DFT results

HfO<sub>2</sub>(111) (baddeleyite structure) covered by Pb(001)
functional: r2SCAN+rVV10 with HSE06 band edges
electron Schottky barrier: 1.49 eV

Ni<sub>3</sub>Si(110) [Pm-3m]/KZnF<sub>3</sub>(110) [Pm-3m]
functional: r2SCAN+rVV10 with HSE06 band edges
remark: this method failed a lab check: a barrier's change between two metals on one substrate
electron Schottky barrier: 2.08 eV
hole Schottky barrier: 4.30 eV

Au(111) [Fm-3m]/Nb<sub>2</sub>O<sub>5</sub>(100) [C2/c]
functional: r2SCAN+rVV10 with HSE06 band edges
remark: this method failed a lab check: a barrier's change between two metals on one substrate
electron Schottky barrier: 0.271 eV
hole Schottky barrier: 3.84 eV

amorphous Ti0.8Ga0.2O1.9 on GaN
functional: r2SCAN with hybrid band edges
remark: a learned potential made the glass; this method failed a lab check: barrier for electrons
conduction band offset (CBO, the insulator minus the semiconductor): 0.649 eV

CrO<sub>2</sub>(100) [P4<sub>2</sub>/mnm]/CaSe(100) [Fm-3m]
functional: r2SCAN+rVV10 with HSE06 band edges
remark: this method failed a lab check: a barrier's change between two metals on one substrate
electron Schottky barrier: 2.67 eV
hole Schottky barrier: 0.180 eV

ZnO(11−20) (wurtzite structure) covered by Pt(111)
functional: r2SCAN+rVV10 with HSE06 band edges
electron Schottky barrier: 0.595 eV
lab value: Pt on ZnO: Schottky barrier for electrons 0.75 eV (300 K, n-type, highest reported value)

AlTi<sub>4</sub>N<sub>3</sub>(0001) [P6<sub>3</sub>/mmc]/BAsO<sub>4</sub>(100) [I-4]
functional: r2SCAN+rVV10 with HSE06 band edges
remark: this method failed a lab check: a barrier's change between two metals on one substrate
electron Schottky barrier: 2.13 eV
hole Schottky barrier: 4.61 eV

P63/mmc NbSe2(0001) on Ibam SiSe2(010)
functional: r2SCAN+rVV10 with HSE06 band edges
remark: this method failed a lab check: a barrier's change between two metals on one substrate
electron Schottky barrier: 1.98 eV
hole Schottky barrier: 0.676 eV

Ru<sub>2</sub>Si on top of ZnTe(110)
functional: r2SCAN with HSE06 band edges
remark: this method failed a lab check: a barrier's change between two contacts on one III–V crystal; this method failed a lab check: a barrier's change between two nitrides or other such compounds on Si or Ge
electron Schottky barrier: 1.13 eV
hole Schottky barrier: 0.832 eV

Pd<sub>3</sub>Sn(100) [Pm-3m]/Cu<sub>3</sub>NbS<sub>4</sub>(100) [P-43m]
functional: r2SCAN+rVV10 with HSE06 band edges
remark: this method failed a lab check: a barrier's change between two metals on one substrate
electron Schottky barrier: 0.873 eV
hole Schottky barrier: 1.71 eV

P63/mmc WB2(0001) on I-42m Cu2CdSnTe4(001)
functional: r2SCAN+rVV10 with HSE06 band edges
remark: this method failed a lab check: a barrier's change between two metals on one substrate
electron Schottky barrier: -0.0342 eV
hole Schottky barrier: 0.546 eV

Sn(101) [I4<sub>1</sub>/amd]/K<sub>3</sub>As(0001) [P6<sub>3</sub>/mmc], coincidence cell 2
functional: r2SCAN+rVV10 with HSE06 band edges
remark: this method failed a lab check: a barrier's change between two metals on one substrate
electron Schottky barrier: -0.261 eV
hole Schottky barrier: 0.990 eV

MoO<sub>2</sub>(100) [P4<sub>2</sub>/mnm]/NdScO<sub>3</sub>(001) [Pnma]
functional: r2SCAN+rVV10 with HSE06 band edges
remark: this method failed a lab check: a barrier's change between two metals on one substrate; 4f levels left out
electron Schottky barrier: 3.57 eV
hole Schottky barrier: 2.55 eV

Pt(100) [Fm-3m]/AlGa<sub>3</sub>N<sub>4</sub>(010) [Cm] [wurtzite (11-20)]
functional: r2SCAN+rVV10 with HSE06 band edges
remark: this method failed a lab check: a barrier's change between two metals on one substrate
electron Schottky barrier: 1.90 eV
hole Schottky barrier: 1.84 eV

MoN(10-10) [P6<sub>3</sub>mc]/HfO<sub>2</sub>(001) [P4<sub>2</sub>/nmc]
functional: r2SCAN+rVV10 with HSE06 band edges
remark: this method failed a lab check: a barrier's change between two metals on one substrate
electron Schottky barrier: 1.92 eV
hole Schottky barrier: 4.39 eV

Lu on AlP(110)
functional: r2SCAN with HSE06 band edges
remark: this method failed a lab check: a barrier's change between two contacts on one III–V crystal; this method failed a lab check: a barrier's change between two nitrides or other such compounds on Si or Ge
electron Schottky barrier: 0.325 eV
hole Schottky barrier: 1.93 eV